Computed values

## CoTiTa2O8 (space group Immm)
r2SCAN+U results
maximum local moment m_max: 2.60 Bohr magnetons
saturation magnetic polarisation Js: 0.00 T
lowest energy among non-FM spin configurations, referenced to FM: -5 meV per magnetic atom

## IrTe3 (space group P21/c)
r2SCAN+rVV10 results
magnetization M: 0.00 Bohr magnetons per atom

## ScAs (space group P-6m2), (21-30) surface
r2SCAN meta-GGA results
remark: perhaps lowered by a distortion
surface energy σ: 1.05 J/m^2

## ZnNi2SeO6 (space group R-3)
r2SCAN+U results
bulk modulus: 139 GPa

## orthorhombic Ga2Se3
HSE06+D3 results
E_f: -0.69 eV per atom
experimental value: Ga2Se3 (phase not stated): formation enthalpy -405.85 kJ/mol (298 K)

## CuGe3N4 (space group Aea2)
r2SCAN+rVV10 results
mass per unit volume: 5.93 g/cc
E_hull (compound itself excluded from the hull): 123 meV/atom
E_coh: 4.51 eV per atom

## LaTaO4 (space group P21/c)
HSE06 hybrid DFT results
calculated Eg (direct): 5.02 eV

## SrMg3Cd2 (space group P6/mmm)
r2SCAN meta-GGA results
mass per unit volume: 4.07 g/cc
E_hull (compound itself excluded from the hull): 11 meV/atom
E_coh: 1.71 eV per atom
N(EF): 0.53 per eV per atom

## W3ReC4 (space group P-6m2)
r2SCAN meta-GGA results
magnetization M: 0.00 Bohr magnetons per atom

## ScZrNi4B4C2 (space group P4/mmm)
r2SCAN meta-GGA results
cell volume per atom: 10.0 Å3/atom

## Sc7Ti2TaN10 (space group P63/mmc)
r2SCAN meta-GGA results
mass per unit volume: 5.64 g/cc
E_hull (compound itself excluded from the hull): 7 meV/atom
E_coh: 6.73 eV per atom
N(EF): 0.14 per eV per atom

## NaCaMgAlS4 (space group Pc)
r2SCAN, for one domain at 0 K results
remark: relaxed again to a b axis 15% shorter than its try's
magnitude of d33 along [001]: 33.4 pC/N

## CuTaO3 (space group C2/m)
r2SCAN+U results
cell volume per atom: 14.6 Å3/atom

## WMo2Tc3Al (space group P4/mmm), (107) surface
DFT (PBEsol) results
vacuum work function: 4.82 eV

## RbPrSiSe4 (space group P21)
r2SCAN+rVV10 results
remark: 4f moments left out
magnetization M: 0.00 Bohr magnetons per atom

## Si2CN4 (space group P63/m), element: C
the Bethe-Salpeter equation for an X-ray absorption spectrum (on r2SCAN's bands) results
BSE absorption cross-section at the first C K-edge peak: 5.80 Mb